the Si₀.₅Ge₀.₅(100)-2×1 surface with one chlorine atom bonded to each end of every dimer (simulation cell cross-section 1.22 nm²) was studied in r²SCAN+rVV10 (remark: one random arrangement of the alloy), where its slab highest occupied molecular orbital (HOMO) energy, E − E_vac equals -6.31 eV and its vacuum-referenced conduction band minimum (CBM) of the slab equals -4.83 eV.
Zr(NEtMe)4 adsorbed on amorphous SiO2 with 4.1 OH per nm² (coverage 0.69 per nm², intact) was studied in RPBE-D3//r²SCAN+rVV10 (remark: the same calculation in r2SCAN+rVV10 missed its lab check; one small patch, and a learned potential made the glass; the surface is metastable, as it has a lower form; at best metastable, as a reacted form is lower in r2SCAN+rVV10), where its adsorption energy E_ads (negative = exothermic) equals -1.51 eV.
Within r²SCAN+rVV10, a surface Zn atom (bonded to 3 O, and to N of the adsorbate; 0.1 Å above the adsorbate-free surface's top heavy atom; one of 2 alike) beside the adsorbed product of the step Hf(NEtMe)4 → Hf(NEtMe)3* + NEtMe* on clean wz-ZnO(10-10) surface (coverage 0.75 × 10¹⁴ cm⁻²) (remark: the product may have lower forms) is found to have a length of the shortest zinc–oxygen bond of 1.94 Å, a max. Zn-O bond distance of 2.03 Å and a Zn–N bond length to the adsorbate of 2.05 Å.
Within DFT (r2SCAN), an extra La atom in organosilicate glass (SiCOH) whose bridges are one-quarter CH₂ (net charge +1, mean of per-cell minimum-energy sites) (remark: this method missed its lab check; the glass is a bond-switching model) is found to have a shortest interatomic distance from La of 2.11 Å.
Si adatoms on the Ni-terminated (100) surface of δ-Ni₂Si (axes b < a < c) (cell cross-section 1.05 nm^2) was studied in rev-vdW-DF2 (remark: the surface itself rearranges; at best metastable in rev-vdW-DF2), where its work function at a coverage of 21.0 per nm² equals 4.31 eV and its mean Bader charge per adsorbate at 21.0 per nm² equals 0.11 e.
anatase TiO₂ co-doped with 1 Ca substituting for Ti and 2 interstitial H per 8 formula units (most stable configuration found, fully relaxed cell, P1 symmetry, ideal anatase axes with a ≤ b) was studied in DFT (LDA) (remark: not checked against measurements; includes local shifts around the defects), where its polar displacement parallel to a averaged over titanium sites equals 0.003 Å, its mean polar off-centring of titanium along the b axis equals 0.037 Å, its average c-axis polar displacement of titanium atoms equals 0.050 Å and its point-charge polarization with formal ionic charges equals 8.7 μC cm⁻².
the surface reaction H₂O* + Cl* ⟶ HCl* + OH* on the Mo(321) slab was studied in r²SCAN+rVV10//rev-vdW-DF2 (remark: not checked against measurements), where its energy of reaction with all species adsorbed separately equals 1.09 eV.
A B atom (in BCl2; bonded to 2 Cl, and to N of the surface) of reacted BCl3 (split into BCl2 (on N and Si) and Cl (on Si)) on clean β-Si₃N₄(0001) slab (coverage 0.67 × 10¹⁴ cm⁻²) was studied in HSE06 ΔSCF on r²SCAN+rVV10 geometries (remark: its lab check passed, but had no case like this; the surface is metastable, as it has a lower form; other products may be lower; less sure, as electrons probably drifted into a level that the hole pulls down), where its B 1s XPS binding energy referred to the vacuum level of the surface before adsorption and calibrated to a single measured peak equals 198.82 eV.
Within B2GP-PLYP-D3(BJ)//ωB97X-D3(BJ), the gas-phase dissociative ionization e⁻ + GaH3(thf) → GaH2(thf)⁺ + H + 2 e⁻ (thf: tetrahydrofuran) (remark: not checked against measurements) is found to have a thermochemical threshold at 0 K of 8.60 eV.
the gas-phase reaction Hf(MeCp)2Me(OMe) + HF → Hf(MeCp)2MeF + MeOH was studied in transition-state theory on ωB97M-V//PBE0-D3(BJ) (remark: not checked against measurements; the reactants first form a complex; the barrier from the reactants' complex may be much higher), where its log10(k_obs/s⁻¹) under pseudo-first-order conditions, 100 Pa co-reactant, 200 °C equals 4.3, its log10(k_obs/s⁻¹) under pseudo-first-order conditions, 100 Pa co-reactant, 300 °C equals 3.9 and its log10(k_obs/s⁻¹) under pseudo-first-order conditions, 100 Pa co-reactant, 400 °C equals 3.6.
The reaction Hf(NMe2)4 → C8H23HfN4* + H* (by C-H scission; Hf(NMe2)4 = tetrakis(dimethylamido)hafnium) at a full inhibitor layer of methanethiol (bound by MeSH → CH3S* + ½ H2; 6.1 per nm²) on bare Cu(111) surface (simulation cell cross-section 1.48 nm²) was studied in r²SCAN+rVV10 (remark: not checked against measurements; an unconfirmed saddle; the inhibitors move aside, over an unknown barrier), where its apparent activation energy relative to the separated reactants equals 1.25 eV and its activation energy from the adsorbed state equals 1.92 eV.
the gas-phase dissociative ionization e⁻ + Al(vinyl)2 → Al(vinyl)⁺ + C2H3 + 2 e⁻ was studied in r²SCAN-D4//ωB97X-D3(BJ) (remark: not checked against measurements), where its thermochemical threshold at 0 K equals 9.93 eV.